Simulation summary

binary-encounter-Bethe (BEB) theory on Hartree-Fock orbitals with an ωB97M-V threshold predicts that gaseous RuF(CO)3 (name: tricarbonylfluororuthenium) (remark: not checked against measurements; Hartree-Fock's electronic state may differ from DFT's) has a Maxwell-averaged electron ionisation rate coefficient ⟨σv⟩ at T_e = 2 eV of 1.6e-16 m³/s, a Maxwell-averaged electron ionisation rate coefficient ⟨σv⟩ at T_e = 3 eV of 1.4e-15 m³/s, a Maxwell-averaged electron ionisation rate coefficient ⟨σv⟩ at T_e = 5 eV of 1.1e-14 m³/s and a Maxwell-averaged electron ionisation rate coefficient ⟨σv⟩ at T_e = 10 eV of 6.7e-14 m³/s.